Calculated properties

With rVV10, we obtain for PuNiC₂ (Amm2, no. 38) a magnetization M of 1.34 μB per atom. Calculations on Sc2FeC2 (C2/m) with r²SCAN+rVV10 yield a magnetization M of 0.32 μB per atom. With r²SCAN+rVV10, we obtain for the (010) face of MnCr₂TaO₈ (Cmmm, no. 65) (film 9.6 angstroms in thickness) (remark: not the ground state) a magnetization M of 0.67 μB per atom. Calculations on the (110) surface of CrAl (Imma) (6.1 Å film) with PBEsol (remark: doubtful) yield a magnetization M of 0.37 μB per atom. With PBEsol, we obtain for the (100) surface of alpha-Sr2VO4 (I4/mmm) (3.8 Å film) a magnetization M of 0.14 μB per atom. With PBEsol, we obtain for UCuGa (P6₃/mmc, no. 194) a magnetization M of 0.84 μB per atom. Calculations on Mn2CoS6 (C2/m) with r²SCAN+rVV10 yield a magnetization M of 0.59 μB per atom. With r2SCAN, we obtain for the (110) face of LaCu₂F₆ (C2/m, no. 12) (film 14.7 angstroms in thickness) a magnetization M of 0.11 μB per atom. Calculations on the (001) face of CoPt₂ (I4₁/amd, no. 141) (film 5.7 angstroms in thickness) with r2SCAN yield a magnetization M of 1.01 μB per atom. Calculations on the (112̄0) face of FeCN₂ (P6₃/mmc, no. 194) (film 7.6 angstroms in thickness) with r2SCAN (remark: not the ground state) yield a magnetization M of 1.00 μB per atom. Calculations on the (110) face of Mn₄CoAl₅ (P4/mmm, no. 123) (film 3.9 angstroms in thickness) with PBEsol yield a magnetization M of 1.10 μB per atom. Calculations on the (100) face of beta-BiFeO₃ (Pnma, no. 62) (film 11.1 angstroms in thickness) with PBEsol (remark: not the ground state) yield a magnetization M of 0.72 μB per atom. Calculations on Ca4MnHgO6 (C2/m) with LDA yield a magnetization M of 0.41 μB per atom. With PBEsol, we obtain for the (101) surface of VFe2Pt3 (P4/mmm) (10.5 Å film) a magnetization M of 1.08 μB per atom. Calculations on Mg₂ZnNiO₄ (Cmmm, no. 65) with PBEsol+U (remark: not the ground state) yield a magnetization M of 0.25 μB per atom. With MVS, we obtain for Fe₂CoPd₈ (C2/m, no. 12) a magnetization M of 1.02 μB per atom. With HSE06, we obtain for a (001)-oriented film of Co₂PtNi₂ (~8 Å thick ({110} of the parent tetragonal lattice), outermost Co replaced by Pd) a magnetization M of 0.98 μB per atom. Calculations on MnAl₃ (P4₂/mnm, no. 136) with PBEsol yield a magnetization M of 0.25 μB per atom. Calculations on L12 TiCo₃ with LDA yield a magnetization M of 0.16 μB per atom. Calculations on the (110) face of FePt₅ (P4/mmm, no. 123) (film 5.8 angstroms in thickness) with HSE06 yield a magnetization M of 0.71 μB per atom. With OFR2, we obtain for Fe₄Pt₄Ni (I4/mmm, no. 139) a magnetization M of 1.51 μB per atom. Calculations on Fe₆Co (R3̄m, no. 166) with HISS (remark: doubtful: the cells may be in different spin or electronic states, so their differences needn't come from the stated change) yield a magnetization M of 2.64 μB per atom. Calculations on MnFe₅Ni₆ (C2/m, no. 12) with GAM yield a magnetization M of 1.77 μB per atom. Calculations on the (112̄0) face of Rh₂Co₄Pt (R3m, no. 160) (film 6.5 angstroms in thickness) with PBEsol yield a magnetization M of 1.26 μB per atom.